Task: estimate the transition-state theory on r2SCAN+rVV10 result for (dimethylamino)trimethylsilane adsorbed on amorphous SiO2 with 4.1 Si-CH3 per nm² (1.45 nm² cell, gas at 10 Pa) (remark: not checked against measurements; one patch of a glass that a learned potential made; the slab may have a lower form).
Answer: log10 of the equilibrium site occupancy (fraction of sites) by the intact molecule at 250 °C, neglecting reactions -8.1

Q: What does transition-state theory on HSE06-D3(BJ)//r2SCAN+rVV10 give for 1,3-dimethylimidazol-2-ylidene adsorbed on amorphous Si3N4 with 4.3 NH2 and 4.3 NH per nm² (1.16 nm² cell, gas at 10 Pa) (remark: not checked against measurements; one patch of a glass that a learned potential made; the slab has a lower form)?
A: The log10 of the equilibrium site occupancy (fraction of sites) by the intact molecule at 250 °C, neglecting reactions is -3.3.

Task: estimate the transition-state theory on rev-vdW-DF2//r2SCAN+rVV10 result for Mo(CO)6 adsorbed on a full inhibitor layer of 2,2,6,6-tetramethyl-3,5-heptanedione (enol) (bound by Hthd → C11H19O2* + ½ H2; 1.3 per nm²) on bare W(110) surface (1.48 nm² surface unit cell, gas-phase pressure of 10 Pa) (remark: not checked against measurements; it binds more strongly between the inhibitors; its electronic state is in doubt; with estimated vibrations).
Answer: log10 of the equilibrium site occupancy (fraction of sites) by the intact molecule at 250 °C, neglecting reactions -9.3